DFT results

interfacial Cl in the Cu(111)/bcc-Ta(110) coincidence-lattice supercell, Γ = 1/0.78 atoms/nm², 14:10 interface supercell, twisted by 10.2°, Ta lattice strained 3.1% and -2.7% by DFT-PBEsol (remark: not checked against measurements; an idealized interface, with no sites tried inside the Ta) -> segregation energy from a substitutional site in bulk Cu (negative if bound) (most stable site) -1.03 eV
adsorbate-free (111) surface of CoSi2 with Si/Co/Si as its top three atomic layers, surface Co atom (bonded to 7 Si, and to C of the adsorbate; 0.3 Å below the adsorbate-free surface's top heavy atom) beside intact adsorbed CO, at a coverage of 0.91/nm² by PBEsol ΔSCF on r2SCAN+rVV10 geometries (remark: its lab check passed, but had no case like this) -> core-level Co 2p3/2 binding-energy shift (relative to the substrate's own line) 0.46 eV
ScRuSi (Pnma), (111) top surface, current in that plane and perpendicular to [1-10], single crystal with fully diffuse surfaces by r2SCAN + a Boltzmann size-effect model (remark: not checked against measurements; its bulk resistivity comes from a calculation that missed its lab check) -> square-wire resistivity at 295 K (5 nm wide) 92.8 μΩ cm, square-wire resistivity at 295 K (10 nm wide) 80.3 μΩ cm, square-wire resistivity at 295 K (20 nm wide) 74.4 μΩ cm
gas-phase dissociative ionization e⁻ + BMe2(CH2tBu) → BMe2 + CH2tBu⁺ (rearranged) + 2 e⁻ by r2SCAN-D4//ωB97X-D3(BJ) (remark: not checked against measurements) -> thermochemical threshold energy at 0 K 10.34 eV
aluminum adatom on free-standing single-layer 1T-ZrSe2 by dielectric-dependent range-separated hybrid r2SCAN (remark: a further charge may be stable) -> most stable charge with Fermi level in mid gap 1 e, highest stable charge 2 e, lowest stable charge 0.00 e
dried a-SiO2 with strained, exposed Si sites and 1.4 free OH/nm², reaction O-H* + SiMe3(NMe2) → O-SiMe3* + HNMe2 (SiMe3(NMe2) = (dimethylamino)trimethylsilane), surface cell area 1.45 nm², p = 10 Pa by transition-state theory on rev-vdW-DF2//r2SCAN+rVV10 (remark: this method missed its lab check on sticking probabilities; one patch of a glass that a learned potential made; the slab has a lower form; with estimated vibrations) -> log10 of the net rate per site in s⁻¹, ignoring competing reactions (150 °C) -0.8, log10 of the net rate per site in s⁻¹, ignoring competing reactions (250 °C) 1.4, log10 of the net rate per site in s⁻¹, ignoring competing reactions (350 °C) 1.2, log10 of the net rate per site in s⁻¹, ignoring competing reactions (450 °C) 0.9
dissociation step *cyclo[C(CH2CH3)(SiI)CHCHCHCH] → *C5H4Et + *SiI on IrSi(011) (Si-terminated, axes b < a < c) by RPBE//rev-vdW-DF2 -> activation barrier from the adsorbed reactant 0.90 eV
clean Si0.5Ge0.5(001)-(2×1) with ain-plane = a_Si (ε = −2.0%), reaction PH3(g) → PH2* + H* (dissociative adsorption) at the two atoms of one dimer (bare Si and bare Si), surface supercell of 2.36 nm² by rev-vdW-DF2//r2SCAN+rVV10 (remark: not checked against measurements; one random arrangement of the alloy) -> adsorption energy before reaction (negative if bound) -1.18 eV, reaction energy (from the separated reactants to the product) -2.01 eV
InMe3 adsorbed on Si(100)-(2×1), with one Cl on each dimer atom, adsorbed without dissociation, 0.85/nm² by RPA@PBEsol//r2SCAN+rVV10 (remark: not checked against measurements; at best metastable, as a reacted form is lower in r2SCAN+rVV10) -> adsorption energy (negative if bound) -0.32 eV
V_O defect in amorphous In-Ga-Zn oxide, In/Ga/Zn = 2/1/2, 161-atom supercell, sample 7 by DFT (r2SCAN) (remark: a learned potential made the glass; not checked against measurements) -> long-range migration barrier from the deepest site (charge +2) 1.32 eV
the gas-phase dissociative electron attachment e⁻ + GaH(NH2) → GaH + NH2⁻ by PBE0-D3(BJ)//ωB97X-D3(BJ) (remark: not checked against measurements) -> thermochemical threshold energy at 0 K 1.65 eV
short-circuited V(110)/Pca2_1-ZrO2(001)/V(110) heterostructure, 8-cation-plane slab, vanadium in the bcc structure strained in plane to fit the ferroelectric, abrupt interfaces, no domain walls, polarization taken relative to the cubic CaF2-type phase by PBEsol with a finer k-mesh on r2SCAN+rVV10 geometries (remark: the same calculation in r2SCAN+rVV10 missed its lab check; a band edge is near the Fermi level in r2SCAN+rVV10, so carriers may spill into the film; includes any change in the interface's bonding) -> change in the electron barrier on polarization switching (pointing away from the electrode minus toward it) 0.51 eV
glassy HfF4, ligand transfer F* + SiCl4 → Cl* + SiFCl3, which hands Cl to a top Hf atom (originally bonded to 6 F), cell area 1.39 nm² by ωB97M-V//r2SCAN+rVV10 (remark: not checked against measurements; one site of one small amorphous model) -> adsorption energy before reaction (negative if bound) -0.54 eV, reaction energy (from the separated reactants to the separated products) -0.35 eV, reaction energy (from the separated reactants to the adsorbed products, before desorption) -0.83 eV, desorption energy of the gaseous product 0.49 eV
amorphous Al2O3 surface bearing 7.2 OH groups per nm², reaction O-H* + Ti(NMe2)4 → O-Ti(NMe2)3* + HNMe2 (Ti(NMe2)4 = tetrakis(dimethylamido)titanium), surface cell area 1.11 nm², p = 10 Pa by transition-state theory on ωB97M-V//r2SCAN+rVV10 (remark: r2SCAN+rVV10 missed its lab check on sticking probabilities; one patch of a glass that a learned potential made; other bonds change too; the slab has a lower form) -> log10 of the net rate per site in s⁻¹, ignoring competing reactions (150 °C) 4.2, log10 of the net rate per site in s⁻¹, ignoring competing reactions (250 °C) 4.0, log10 of the net rate per site in s⁻¹, ignoring competing reactions (350 °C) 2.6, log10 of the net rate per site in s⁻¹, ignoring competing reactions (450 °C) 1.3
gas-phase reaction Sn(NMe2)(OiPr)3 → Sn(NMe2)(OiPr)2 + OiPr by ωB97M(2)//PBE0-D3(BJ) (remark: not checked against measurements) -> bond dissociation enthalpy at 298 K 325.4 kJ/mol
the gas-phase protolysis SiH3N(CH3)2 + CH3OH → SiH3OCH3 + HN(CH3)2 by transition-state theory with Eckart tunneling on PW6B95-D3(BJ)//ωB97X-D3(BJ) (remark: the same calculation in ωB97M-V missed its lab check on rates) -> log10 of the rate constant in cm³ molecule⁻¹ s⁻¹ (100 °C, high-pressure limit) -22.7, log10 of the rate constant in cm³ molecule⁻¹ s⁻¹ (200 °C, high-pressure limit) -21.1, log10 of the rate constant in cm³ molecule⁻¹ s⁻¹ (300 °C, high-pressure limit) -20.0, log10 of the rate constant in cm³ molecule⁻¹ s⁻¹ (400 °C, high-pressure limit) -19.1
restructured clean β-Si3N4(0001) after N-to-F exchange of 5.3 N nm⁻² at 3 F per N removed, reaction N(surface) + 3/2 F2(g) → 3 F(surface) + 1/2 N2(g), cell area 1.50 nm² by r2SCAN+rVV10 (remark: not checked against measurements; a rebuilt layer, which a real surface needn't reach; its edge-sharing tetrahedra may be unusually reactive) -> mean reaction energy (from zero up to this coverage) -13.31 eV
monoclinic (P21/c) Hf0.5Zr0.5O2 with Sc on 6.25% of the cation sites and compensating vacancies on 1.56% of the O sites, clamped to the polar phase's (001) plane at -1% biaxial strain, in its own lowest orientation, one quasi-random Hf15Zr15Sc2O63 cell by r2SCAN+rVV10 -> density 7.848 g/cm³, effective polar phonon frequency 360 cm-1
Zn–I bond scission of ZnI* to Zn* + I* over Mo(110) by harmonic transition-state theory on optB88-vdW//rev-vdW-DF2 (remark: the same calculation in rev-vdW-DF2 missed its lab check on barriers; the path may rise further; the barrier may be far too high, as the path may not begin at the reactant's lowest pose; the path may not begin at the reactant's pose; only an estimate, as no saddle converged) -> log10 of the backward rate constant in s⁻¹ (300 °C, per site at unit coverages) 2.4
intergranular diffusion of Ag in fcc Au along the (321)[-111] symmetric tilt CSL boundary (Σ7) by DFT (r2SCAN) (remark: this method missed its lab check; may depend on the cell's width) -> activation energy in the easiest direction minus the bulk's -0.24 eV, activation energy in the easiest direction minus the bulk's, plus the segregation energy -0.25 eV
Heusler ZnNi2Ge by DFT (r2SCAN) (remark: not checked against measurements) -> share of the projected density of states at the Fermi level (Ni s orbitals) 5 %, share of the projected density of states at the Fermi level (Ni p orbitals) 4 %, share of the projected density of states at the Fermi level (Ni d orbitals) 61 %, share of the projected density of states at the Fermi level (Zn s orbitals) 2 %, share of the projected density of states at the Fermi level (Zn p orbitals) 2 %, share of the projected density of states at the Fermi level (Zn d orbitals) 1 %
nonpolar orthorhombic Pbcn Hf0.5Zr0.5O2 co-doped with 6.25% Sc on the cation sublattice and 3.12% F on the anion sublattice, stress-free, Hf15Zr15Sc2O62F2 SQS supercell, one configuration by r2SCAN+rVV10 -> effective coordination number of Sc 5.9, mean bond length of Sc 2.093 Å, effective coordination number of Hf 5.8, mean bond length of Hf 2.078 Å, effective coordination number of Zr 5.8, mean bond length of Zr 2.094 Å
4H-SiC, Mg-vacancy pair (Mg(Si)–V(C)), 4H polytype, charge -1, spin 1/2, on the hexagonal site of C and the quasi-cubic site of Si, about Cs symmetry, nucleus: Mg with 3 C at 2.09 to 2.12 Å, part of the defect, 3.0 Å from the atom with the most spin by DD-PBE0 on HSE06 geometries (remark: the isotropic part lacks core polarization) -> isotropic ²⁵Mg hyperfine coupling a 1.31 MHz, axial ²⁵Mg hyperfine coupling b (A∥ = a + 2b) -0.27 MHz
the aqueous equilibrium [Ga(H2O)6]³⁺ + H2PO2⁻ ⇌ [Ga(H2PO2)(H2O)5]²⁺ + H2O, ligand, in any protonation state: hypophosphite by PBE0-D3(BJ)/SMD//B3LYP-D4 with no outer waters (remark: the same calculation in ωB97M-V/SMD missed its lab check; the method's mean absolute error on like measurements is 8.8 log units) -> log10 of the binding constant at 25 °C 13.2